First-principles data

Within r²SCAN, Pb$_\text{Mg}$ (site 1 of 5) in tetragonal BiIn$_{3}$Mg$_{12}$ (P4/mmm) (1 in every 24 substituted) is found to have a lattice constant a of 4.523 Å, a lattice parameter c of 17.92 Å, a mean dopant-site bond length (CN = 12) of 3.189 Å and a volume change per atom of 1.368 %.

hexagonal AlAgZr (P$\bar{6}$2m) was studied in r2SCAN+SOC, where its density of states within about 0.2 eV of the Fermi energy equals 0.359 states/eV per atom.

Within r2SCAN+SOC, Ti$_\text{Hf}$ (q = 0) in tetragonal AlInTiHf (P4mm) (calculated in a cell of 32 atoms) is found to have a density of states within about 0.4 eV of the Fermi energy of 0.711 states/eV per atom.

Within HSE, the (10$\bar{1}$1) surface plane of rhombohedral Cu$_{2}$Ni$_{2}$Ru (R$\bar{3}$m) (film 4.4 angstroms in thickness) is found to have a calculated band gap E$_{g}$ of 0.0 eV.

The (110) surface of MoMn2Ga (P4/mmm) (4.2 Å film) was studied in r²SCAN (remark: doubtful), where its magnetic moment per atom equals 1.3 μB/atom.

Within r²SCAN, the (110) surface plane of tetragonal Al$_{5}$Ni$_{2}$RuTi$_{2}$ (P4/mmm) (film 6.2 angstroms in thickness) is found to have a nearest-neighbor distance averaged over all atoms of 2.539 Å, a height difference between the highest and lowest nuclei in the film of 4.291 Å and a shortest nearest-neighbor distance of 2.362 Å.

Within GGA-PBEsol, Sc6TeSe (Amm2) is found to have an atomic volume of 22 A^3/atom.

Within r²SCAN, the (010) surface plane of monoclinic In$_{4}$La$_{3}$Mg$_{2}$ (C2/m) (film 7.4 angstroms in thickness) is found to have a work function φ of 3.6 eV.

Ge$_\text{P}$ (site 3 of 3) in orthorhombic ordered GaP$_{0.875}$As$_{0.125}$ (Fmm2) (1 in every 14 substituted) was studied in SevenNet-0 (machine-learned potential), where its energy of substitution equals 0.9 eV.

Mn$_\text{Sc}$ in cubic Al$_{2}$ScLa (Fm$\bar{3}$m) (1 in every 8 substituted) was studied in GGA-PBEsol, where its density of states within about 0.4 eV of the Fermi energy equals 0.546 states/eV per atom, its DOS spin polarization near E$_{F}$ equals 0.88 %, its total magnetization of the cell equals 4.293 μB and its maximum site-projected spin moment equals 3.950 μB.

The (100) surface plane of tetragonal Pd$_{2}$PtHf (I4/mmm) (film 9.9 angstroms in thickness) was studied in r²SCAN, where its surface energy γ equals 2.1 J/m2.

An ultrathin sheet of rhombohedral WSTe (R3m) (2-layer) was studied in HSE06+D3, where its calculated min. direct gap equals 2.094 eV.

H$_\text{i}$ (q = 0) in orthorhombic Au$_{4}$Tl$_{2}$S$_{3}$ (Pmmn) (36-atom cell, chemical potentials of the pure elements) was studied in GGA-PBEsol, where its E$_{f}$ equals 1.2 eV.

Within HSE, hexagonal SrLiP (P$\bar{6}$m2) is found to have a calculated largest energy gap near the Fermi level of 1.430 eV and a calculated HOMO-LUMO gap of 1.430 eV.

Within HSE12s, the (010) surface plane of orthorhombic ordered In$_{0.8}$Ga$_{0.2}$Te (Immm) (film 6.1 angstroms in thickness) (remark: doubtful) is found to have a density of states within about 0.2 eV of the Fermi energy of 0.269 states/eV per atom.

Bi$_\text{Mg}$ in NaCl-type MgSe (1 in every 16 substituted) was studied in r²SCAN, where its lattice constant a equals 5.535 Å, its mean dopant-site bond length (CN = 6) equals 2.889 Å and its volume change per atom equals 3.495 %.